compound & symmetry & case & theory & remark & result \\
\hline
amorphous In-Ga-Zn-O (In:Ga:Zn = 2:1:2) & - & O atom (bonded to 1 In and 3 Zn; 3.63 Å from the defect) at interstitial H (charge +1; as a hydroxyl; nearest metals Zn at 2.5 Å, In at 2.6 Å, In at 2.7 Å, Zn at 2.9 Å and In at 3.1 Å) & HSE06 on r2SCAN geometries & such values missed their lab check; a learned potential made the glass & quadrupole coupling C_Q of ¹⁷O -3.79 MHz \\
monoclinic zirconia & - & yttrium replacing zirconium, spin state with total moment 2 μB for defect charge +1 and 1 μB for defect charge 0, metastable form of the defect at charge 0 & HSE06 + one-dimensional multiphonon theory & the same atoms are lower as another defect; the host also self-traps holes; from an extrapolated curve; such values missed their lab check badly, and real capture can be far faster & direct multiphonon capture cross-section at 300 K (hole capture at charge 0) 1.3e-15 cm²; direct multiphonon capture cross-section at 150 K (hole capture at charge 0) 4.5e-16 cm²; direct multiphonon capture cross-section at 450 K (hole capture at charge 0) 2.2e-15 cm²; direct multiphonon capture coefficient at 300 K (hole capture at charge 0) 8e-09 cm³/s; activation energy of the capture cross-section near 300 K (hole capture at charge 0) 0.04 eV \\
interstitial O near the interface of SiO2 on Si3N4 & - & 1.5 Å into the amorphous Si3N4 from interface 2, bonded to 3 Si at charge +2, bonded to 2 Si at charge -2, Fermi level at the VBM of amorphous Si3N4, against O2 molecules & DFT (r2SCAN) & one site in one model; includes a wider rearrangement of the stack; the defect moves or rebonds away from this site; not checked against measurements & formation energy (charge +2) 0.83 eV; formation energy (charge +1) 0.17 eV \\
adsorbed Cl atom on the Si-terminated (111) surface of NiSi2 carrying 10.4 preadsorbed Si per nm² & - & in-plane cell area 1.15 nm² & r2SCAN+rVV10//rev-vdW-DF2 & the same calculation in rev-vdW-DF2 missed its lab check on clean surfaces & adsorption energy (negative if bound) -3.85 eV; change in adsorption energy from the clean surface (positive if weaker) -0.18 eV \\
6-atom W cluster on the bare NiAl(110) surface & - & most stable cluster geometry obtained, surface reaction not included & RPBE & the same calculation in r2SCAN+rVV10 missed its lab check; a larger cell may hold a lower, longer shape & binding energy per atom against isolated adatoms (positive if bound) 1.91 eV; energy per atom relative to the bulk metal 2.01 eV; binding energy per atom against free atoms (positive if bound) 5.64 eV; energy to split into adsorbed clusters of 4 and 2 atoms 2.45 eV; energy to split into adsorbed clusters of 3 and 3 atoms 2.25 eV \\
interstitial Ti in a-SiN:H with 20 at.% H & - & q = +4, EF = Eg/2 above the VBM, average of the lowest-energy sites of all cells & PBEsol on r2SCAN geometries & not checked against measurements; the glass is a bond-switching model & solution energy (against bulk Ti) 4.64 eV; solution energy (against a free Ti atom) -1.18 eV \\
ordered Hf0.5Zr0.5O2 & Pc, monoclinic & yttrium replacing zirconium paired with a hydrogen interstitial defect, spin state with total moment 1 μB for defect charge -1 and 0 μB for defect charge -2, metastable form of the defect at charge -1 & HISS & one charge is never the lowest (negative U); the host also self-traps holes; such values missed their lab check & emission width at 0 K (hole capture at charge -2) 0.53 eV \\
HCOOH* → CHOH* + O* on Ru(0001) with 1.9 chd per nm² & - & 1.59 nm² cell, chd: 1,3-cyclohexadiene & RPBE//rev-vdW-DF2 & any barrier to entering the layer is left out & energy of the transition state relative to the gas-phase reactant 1.01 eV \\
θ-alumina & - & hafnium replacing aluminum paired with an aluminum-site vacancy, charge 0, spin 1, on the Al site with 4 O at a mean 1.77 Å and the Al site with 4 O at a mean 1.77 Å, about Cs symmetry, nucleus: Al with 6 O at 1.86 to 2.02 Å, 1.89 Å from the atom with the most spin, mean of 2 alike & hybrid DFT (HSE06) & the ground state is unsure; the isotropic part lacks core polarization & principal ²⁷Al hyperfine value (smallest in size) -9.74 MHz; principal ²⁷Al hyperfine value (middle in size) -11.4 MHz; principal ²⁷Al hyperfine value (largest in size) -11.5 MHz \\
OsAl & Pm-3m, cubic & bromine interstitial defect, most stable position, Br coordination: 2 Al + 4 Os, Br precursor: HBr, by-product: H2 & PBEsol on rescaled r2SCAN geometries & not checked against measurements; the small cell strains the interstitial, raising its energy & solution energy (without zero-point energy) 8.30 eV; solution energy (with zero-point energy from r2SCAN) 8.32 eV \\
pseudomorphic Al0.25Ga0.75As/GaAs(001) & - & Al atom (bonded to 1 H at 1.70 Å and 4 As at 2.44 to 2.76 Å; bonded to the added H; 3.9 Å into the Al0.25Ga0.75As from the interface) at interstitial H (charge -1; 4.8 Å into the Al0.25Ga0.75As from the interface) in a stack & PBEsol ΔSCF on HSE06 geometries & atoms' shifts narrowly missed their lab check; one small model of the interface; the alloy is an ordered stand-in; the frozen core made Al's shifts 12% off in test molecules & core-level Al 2p binding-energy shift (relative to the mean line inside the Al0.25Ga0.75As without the defect) -0.68 eV; initial-state part of the Al 2p shift (relative to the mean line inside the Al0.25Ga0.75As without the defect) -0.71 eV; final-state (screening) part of the Al 2p shift (relative to the mean line inside the Al0.25Ga0.75As without the defect) 0.03 eV \\
NH-terminated TiN(111), with NH occupying all the next-layer N sites & - & band of the bend of NH bonded to three Ti (9 modes per cell) at the reacting site after the step N-H* + MoO2Cl2 → N-MoO2Cl* + HCl, in-plane cell area of 0.9 nm² & r2SCAN+rVV10 & such values missed their lab check in r2SCAN+rVV10; an idealized termination; the product may have lower forms & harmonic wavenumber (intensity-weighted mean) 681 cm-1; harmonic wavenumber with D in place of H 521 cm-1 \\
the gas-phase dissociative ionization e⁻ + W(CO)4(thf) → W(CO)4⁺ + THF + 2 e⁻ & - & thf: tetrahydrofuran & PBE0-D3(BJ)//ωB97X-D3(BJ) & not checked against measurements & thermochemical threshold energy at 0 K 9.76 eV \\
magnesium oxide & Fm-3m, cubic & lithium replacing magnesium paired with lithium replacing magnesium, charge 0, spin 1, about D2h symmetry, nucleus: O with 5 Mg at 2.07 to 2.10 Å and 1 Li at 2.12 Å, 3.04 Å from the atom with the most spin, mean of 4 alike & hybrid DFT (HSE06) & HSE06, which gave the structure, may spread the hole too far & isotropic ¹⁷O hyperfine coupling a -2.84 MHz; axial ¹⁷O hyperfine coupling b (A∥ = a + 2b) -3.69 MHz; quadrupole coupling eQVzz/h of ¹⁷O -0.76 MHz; field-gradient asymmetry η 0.29; net spin on the atom (in its Voronoi cell) 0.052 electrons; net s spin on the atom (in its PAW sphere) 0.001 electrons \\
Ge dangling bond back-bonded to three Ge atoms near the GeO2/Ge(001) interface & - & 1.5 Å into the Ge from interface 2, total charge 0, reaction: Ge• + HCl → Ge-Cl + H & DFT (r2SCAN) & one path at one site in one model; the released atom ends up bonded, not free; an end point may not be fully relaxed; the path dips below its start; the reactants have a lower arrangement; not checked against measurements & energy of the initial state relative to the neutral dangling bond alone and HCl in the gas 1.10 eV \\
α-quartz germanium dioxide & P3_121, trigonal & lanthanum hopping between interstitial positions, path: the lowest for long-range travel along one line, charge +3 & DFT (r2SCAN) & not checked against measurements & migration barrier 0.36 eV \\